Calculated properties

Cd3V2O8 (cadmium orthovanadate) [#14] (temperature: 300) was studied in Boltzmann equation in PET-MAD, on a structure that the potential relaxed and DFT didn't, where its share of the lattice thermal conductivity that is tunnelling between modes at 300 K by the Boltzmann equation in a learned potential equals 60.88 %, its share of the heat-carrying phonons' scattering that is by four-phonon collisions at 300 K by the Boltzmann equation in a learned potential equals 20.7 %, its free path beyond which half of the heat is carried at 300 K by the Boltzmann equation in a learned potential equals 2.0 nm, its lattice thermal conductivity along a at 300 K by the Boltzmann equation in a learned potential equals 0.81 W/(m K), its lattice thermal conductivity along b at 300 K by the Boltzmann equation in a learned potential equals 0.76 W/(m K) and its lattice thermal conductivity along c at 300 K by the Boltzmann equation in a learned potential equals 1.00 W/(m K).